hybrid DFT (HSE06) run on BiPd2As (No. 166) finished: theoretical fundamental gap including spin–orbit effects = 0.00 eV
DFT (r2SCAN) run on Sn3MoTi12 (No. 47) finished: theoretical fundamental gap including spin–orbit effects = 0.00 eV